Computed values

| Compound | Case | Method | Result |
|---|---|---|---|
| [Ru(C₆H₄O₂)(H₂O)₄]+ in aqueous media | octahedral, doublet, ligand bound by 2 phenolic O; ligand, in any protonation state: catecholate | B3LYP-D4/C-PCM with no outer waters | bond length from Ru to the ligand's phenolic O 1.988 Å; shortest bond length from Ru to water 2.086 Å; longest bond length from Ru to water 2.142 Å |
| [Ru(C₇H₄O₃)(H₂O)₄]+ in aqueous media | octahedral, doublet, ligand bound by 1 carboxyl O and 1 phenolic O; ligand, in any protonation state: salicylate | B3LYP-D4/C-PCM with no outer waters | bond length from Ru to the ligand's phenolic O 1.929 Å; bond length from Ru to the ligand's carboxyl O 1.989 Å; shortest bond length from Ru to water 2.088 Å; longest bond length from Ru to water 2.118 Å |